DD-PBE0 on HSE06 geometries gives a complex of a vacancy on the carbon sublattice and a nitrogen atom occupying a carbon lattice site in 4H-SiC (4H polytype, charge 0, spin 1/2, on the hexagonal site of C and the quasi-cubic site of C, about Cs symmetry, nucleus: C with 4 Si at 1.87 to 2.01 Å, 3.43 Å from the atom with the most spin, mean of 2 alike) an isotropic ¹³C hyperfine coupling constant of 34.3 MHz, an axial component b of the carbon-13 hyperfine tensor (A∥ = a + 2b) of 4.48 MHz and a ∫(ρ↑ − ρ↓) dV over the atom's Voronoi cell of 0.047 electrons.